DFT results

Formula	System	Functional	Remark	Mean bond distance of the stretching bonds [Å]
amorphous SiO2 with a surface OH density of 4.1 nm⁻²	band of the O-H stretch of weakly hydrogen-bonded OH bonded to Si (one mode per cell) at the reacting site after the step O-H* + SiCl4 → O-SiCl3* + HCl, 1.5 nm² per periodic cell	DFT-PBEsol	one small patch, and a learned potential made the glass; the product may have lower forms	0.981